We ran DFT-r2SCAN on an O atom (bonded to 1 Ga and 2 Zn; 2.35 Å from the defect) at an O vacancy holding one H (charge -1; as H on metal; the missing O was bonded to 1 Ga and 3 Zn; nearest metals Zn at 1.6 Å, Zn at 2.2 Å, Zn at 2.2 Å, Ga at 2.3 Å and Zn at 3.3 Å) in a-GaZnO (Ga:Zn = 1:5) (remark: such values missed their lab check; a learned potential made the glass; it may ionize in a larger cell; metals trap two of the electrons, and in HSE06 such forms are almost never as stable as charge +1) and found that its ¹⁷O quadrupolar coupling constant C_Q is 3.75 MHz and its electric-field-gradient (EFG) asymmetry η is 0.49.

When Bi_Cd in Mg3CdTe4 (P-43m) (ordered alloy) is calculated with r2SCAN+rVV10, the shortest Bi–Te separation, defect charge -1 is 3.02 Å and the off-centre displacement of the Bi atom at charge -1 is 1.12 Å.

When the aqueous oxidation of the Si-H bond of SiH(NH2)2-H (a cluster model of H-rich nitride or polysilazane) by H2O2 (1 M etchant, +3 explicit H2O, multi-step oxidation) is calculated with LC-ωPBE-D3(BJ)/SMD//B3LYP-D4 (remark: this method missed its lab check), the Gibbs free energy of the reactant complex relative to the separated reactants at 25 °C is 20.5 kJ mol⁻¹, the free energy of TS1 with respect to the isolated reactants at 25 °C (Si–O formation with 2 H transfers) is 61.2 kJ mol⁻¹, the relative free energy ΔG of the adduct IM1 at 25 °C (separated reactants taken as zero) is 46.1 kJ mol⁻¹, the ΔG of the second intermediate vs. separated reactants (adduct, 25 °C) is -10.2 kJ mol⁻¹, the G(TS3) − ΣG(isolated reactants) for Si–O bond making with H transfer at 25 °C is 42.6 kJ mol⁻¹ and the Gibbs energy of the third reaction intermediate (adduct) minus the summed Gibbs energies of the individual reactants at 25 °C is 20.7 kJ mol⁻¹.

We ran LAK on r2SCAN geometries on a Ga atom (bonded to 4 O; 3.33 Å from the defect) at interstitial H (charge -1; as H on metal; nearest metals Ga at 1.5 Å, Ga at 3.3 Å, Zn at 3.3 Å, Ga at 3.3 Å and Ga at 3.4 Å) in a-GaZnO (Ga:Zn = 2:1) (remark: such values missed their lab check; a learned potential made the glass; usually not the lowest form at this charge; includes a lasting rearrangement of the glass) and found that its ⁷¹Ga QCC (C_Q) is 7.9 MHz.